Computed values

- a-InGaZnO₄ at a low density of 5.53 g/cm³, Zn atom (with a share of the trapped electrons; neighbours O at 1.98, 2.20 and 2.23 Å; nearest metal Ga at 2.42 Å; 1.77 Å from the defect) at an O vacancy (charge 0; the missing O was bonded to 1 Ga and 2 Zn; nearest metals Ga at 1.4 Å, Zn at 1.8 Å, Ga at 2.9 Å, Zn at 3.1 Å and Ga at 3.8 Å): r²SCAN (remark: such values missed their lab check; a learned potential made the glass) quadrupole coupling C_Q of ⁶⁷Zn -32.3 MHz, field-gradient asymmetry η 0.13